- a-InGaZnO$_{4}$ (cooling rate 270 K/ps), O atom (bonded to 2 Ga and 2 Zn; 3.45 Å from the defect) at interstitial H (charge +1; as a hydroxyl; nearest metals In at 2.5 Å, Zn at 2.5 Å, Zn at 2.7 Å, Zn at 2.7 Å and In at 2.7 Å): r2SCAN meta-GGA (remark: such values missed their lab check; a learned potential made the glass) ¹⁷O C_Q 2.66 MHz, quadrupole asymmetry parameter η 0.56